Within r²SCAN, neutral V_Sc in Y₃ScCu₄ (space group P4/mmm, No. 123) (in the scandium-rich limit) (remark: ends as Y on Sc's site beside a vacancy of Y) is found to have a formation energy of 1.8 eV. Neutral V_Nd in RbNdP₄O₁₂ (space group C2/c, No. 15) (in the neodymium-rich limit) was studied in r²SCAN (remark: ends as Rb on Nd's site, 4.7 Å from a vacancy of Rb), where its formation energy equals 17.8 eV. Within r²SCAN, a neutral Ge vacancy in La3Pt2Zn2Ge4 (space group Immm) (site 4j at 0.5 0 0.19, Ge-rich) (remark: ends as Zn on Ge's site, 5.0 Å from a vacancy of Zn) is found to have a formation energy of 1.8 eV. Neutral V_Nb in CuNbO₃ (space group C2/m, No. 12) (Wyckoff position 4h (0, 0.2, 0.5), in the Nb-rich limit) was studied in r²SCAN (remark: ends as Cu on Nb's site, 4.5 Å from a vacancy of Cu), where its formation energy equals 8.8 eV. Within r²SCAN, neutral V_Ru in MgRu₂O₆ (space group P4₂/mnm, No. 136) (in the ruthenium-rich limit) (remark: ends as Mg on Ru's site, 3.6 Å from a vacancy of Mg) is found to have a formation energy of 6.8 eV. A neutral Ti vacancy in Bi4Ti3O12 (space group Pc) (site 2a at 0.83 0.25 0.49, Ti-rich) was studied in r²SCAN, where its formation energy equals 12.0 eV. Within r²SCAN, neutral V_Ru in Pr₂Ru₂O₇ pyrochlore (in the ruthenium-rich limit) (remark: ends as Pr on Ru's site beside a vacancy of Pr) is found to have a formation energy of 3.1 eV. Within r²SCAN, neutral V_Sn in C15b Laves phase MgCu₄Sn (in the tin-rich limit) (remark: ends as Mg on Sn's site beside a vacancy of Mg) is found to have a formation energy of 1.9 eV.